| Compound | Space group | Case | Functional | Remark | Result |
|---|---|---|---|---|---|
| zinc blende BAs | - | tantalum replacing boron (TaB) | DD-RSH-CAM | unreliable, as a larger cell changes the relaxation energy greatly | relaxation energy (electron capture at charge +1) 0.08 eV |
| wurtzite ZnO | P63mc | N on O's site next to interstitial H, net spin 1 μB at charge +1 and 0 μB at charge 0, in a metastable form at charge 0 | r²SCAN | one charge would lose its carrier to a band; from an extrapolated curve; such values missed their lab check | relaxation energy (charge +1, from the geometry of charge 0) 0.26 eV; Huang Rhys factor (charge +1, from the geometry of charge 0) 5.8 |
| θ-Al2O3 | C2/m | Si on Al's site, on the Al site with 4 O neighbours at a mean 1.77 Å, net spin 0 μB at charge +1 and 1 μB at charge 0 | r²SCAN | one charge is never the lowest (negative U); such values missed their lab check | relaxation energy (charge +1, from the geometry of charge 0) 2.62 eV; Huang Rhys factor (charge +1, from the geometry of charge 0) 42; effective phonon energy (charge +1, along the +1/0 configuration coordinate) 58 meV; effective phonon energy (charge 0, along the +1/0 configuration coordinate) 62 meV; emission width at 0 K (hole capture at charge 0) 0.96 eV |
| C | Fd-3m | substitutional magnesium atom (MgC), net spin 1 μB at charge -1 and 0 μB at charge -2 | DD-r²SCAN | such values missed their lab check | relaxation energy (charge -1, from the geometry of charge -2) 0.15 eV; Huang Rhys factor (charge -1, from the geometry of charge -2) 1.6; effective phonon energy (charge -1, along the -1/-2 configuration coordinate) 95 meV; relaxation energy (charge -2, from the geometry of charge -1) 0.16 eV; Huang Rhys factor (charge -2, from the geometry of charge -1) 1.6; effective phonon energy (charge -2, along the -1/-2 configuration coordinate) 102 meV |
| InGaZnO4 | P2/m | vacancy–tungsten complex (VGa–WIn), with its cations ordered, on the In site with 6 O neighbours at a mean 2.19 Å, net spin 1 μB at charge +1 and 0 μB at charge 0, in a metastable form at charge +1 | r²SCAN | the same atoms are lower as another defect; such values missed their lab check | relaxation energy (charge +1, from the geometry of charge 0) 0.44 eV; Huang Rhys factor (charge +1, from the geometry of charge 0) 11; effective phonon energy (charge +1, along the +1/0 configuration coordinate) 24 meV; relaxation energy (charge 0, from the geometry of charge +1) 0.49 eV; Huang Rhys factor (charge 0, from the geometry of charge +1) 13; effective phonon energy (charge 0, along the +1/0 configuration coordinate) 26 meV |
| 4H-SiC | - | copper replacing silicon (CuSi), on the hexagonal site of Si, net spin 2 μB at charge +1 and 3 μB at charge 0 | r²SCAN | the spin is unsure; one charge would lose its carrier to a band; from an extrapolated curve; such values missed their lab check | relaxation energy (charge +1, from the geometry of charge 0) 0.13 eV; Huang Rhys factor (charge +1, from the geometry of charge 0) 1.6 |
| monoclinic ZrO2 | P21/c | Ir on Zr's site, net spin 1 μB at charge 0 and 0 μB at charge -1 | HISS | such values missed their lab check | relaxation energy (charge 0, from the geometry of charge -1) 0.89 eV; Huang Rhys factor (charge 0, from the geometry of charge -1) 15; effective phonon energy (charge 0, along the 0/-1 configuration coordinate) 52 meV; relaxation energy (charge -1, from the geometry of charge 0) 0.89 eV; Huang Rhys factor (charge -1, from the geometry of charge 0) 16; effective phonon energy (charge -1, along the 0/-1 configuration coordinate) 50 meV |
| zinc blende Ge0.5Si0.5 | - | manganese replacing silicon (MnSi) | HSE | unreliable, as a larger cell changes the relaxation energy greatly; this method missed its lab check on levels | relaxation energy (electron capture at charge 0) 0.14 eV |
| GaN | - | tantalum interstitial (Ta_i), net spin 1 μB at charge +2 and 0 μB at charge +1, in a metastable form at charge +2 | DD-r²SCAN | the same atoms are lower as another defect; such values missed their lab check | relaxation energy (charge +2, from the geometry of charge +1) 0.79 eV; Huang Rhys factor (charge +2, from the geometry of charge +1) 40; effective phonon energy (charge +2, along the +2/+1 configuration coordinate) 17 meV; relaxation energy (charge +1, from the geometry of charge +2) 0.82 eV; Huang Rhys factor (charge +1, from the geometry of charge +2) 40; effective phonon energy (charge +1, along the +2/+1 configuration coordinate) 18 meV |
| m-HfO2 | - | vacancy–yttrium complex (VO–YHf), on the O site with 3 Hf neighbours at a mean 2.08 Å, net spin 0 μB at charge +1 and 1 μB at charge 0, in a metastable form at charge 0 | r²SCAN | such values missed their lab check | relaxation energy (charge +1, from the geometry of charge 0) 1.22 eV; Huang Rhys factor (charge +1, from the geometry of charge 0) 39; effective phonon energy (charge +1, along the +1/0 configuration coordinate) 26 meV; relaxation energy (charge 0, from the geometry of charge +1) 1.23 eV; Huang Rhys factor (charge 0, from the geometry of charge +1) 38; effective phonon energy (charge 0, along the +1/0 configuration coordinate) 28 meV |
| HfZrO4 | Pc | interstitial N, net spin 0 μB at charge +3 and 1 μB at charge +2, in a metastable form at charge +3 | DD-r²SCAN | such values missed their lab check | relaxation energy (charge +3, from the geometry of charge +2) 1.47 eV; Huang Rhys factor (charge +3, from the geometry of charge +2) 37; effective phonon energy (charge +3, along the +3/+2 configuration coordinate) 36 meV; relaxation energy (charge +2, from the geometry of charge +3) 1.46 eV; Huang Rhys factor (charge +2, from the geometry of charge +3) 32; effective phonon energy (charge +2, along the +3/+2 configuration coordinate) 41 meV |
| bixbyite In2O3 | Ia-3 | Mn on In's site, on the In site with 6 O neighbours at a mean 2.18 Å, net spin 3 μB at charge +1 and 4 μB at charge 0, in a metastable form at charge 0 | r²SCAN | one charge would lose its carrier to a band; from an extrapolated curve; such values missed their lab check | relaxation energy (charge 0, from the geometry of charge +1) 1.01 eV; Huang Rhys factor (charge 0, from the geometry of charge +1) 27 |